Computed values

crystal & symmetry & system & method & remark & result \\
\hline
KHf3Te6 & P-3m1 & - & r²SCAN & - & ΔHf -1.02 eV atom⁻¹ \\
Ag2BeSiTe4 & I-4, No. 82 & - & r²SCAN & - & bulk elastic modulus 50 GPa \\
ZnInAlTe4 & I-4, No. 82 & - & HSE06 & - & calculated energy band gap 1.91 eV \\
VO & Pmmn & - & HSE06 & - & calculated energy band gap 3.31 eV \\
Ca2P2Se6 & P21/c & - & r²SCAN & - & bulk elastic modulus 34 GPa \\
AgCuCdSiS4 & I-4, No. 82 & (001) surface & r²SCAN & may be polar & surface energy 1.15 J m⁻² \\
BaY2O4 & Pnma, No. 62 & - & HSE06 & - & optical dielectric constant 3.81; frequency of the lowest Γ-point optical mode 54 cm^-1; highest zone-centre vibrational frequency including the LO shift 589 cm^-1 \\
NdTiTaO6 & Pna21, No. 33 & - & r2SCANh & 4f levels left out & calculated energy band gap 4.47 eV \\